H2O adsorbed on W(110), with half a layer of O in threefold hollows (2×1) (coverage 0.88 per nm², intact) was studied in vdW-DF2, where its shortest bond from adsorbate O to surface W equals 2.44 Å.